isolated slab with 6 metal-atom layers built from bulk P21/c ZrO2 in the (-111) orientation, bare, 1 Sn_Zr per 44 Å² cell, dopants in the middle layers by LDA on r²SCAN+rVV10 geometries (remark: not checked against measurements) => solution energy (taking up rutile SnO2 and giving off monoclinic ZrO2) 0.494 eV per Sn, magnitude of the change on doping in the vacuum-level step 0.00 eV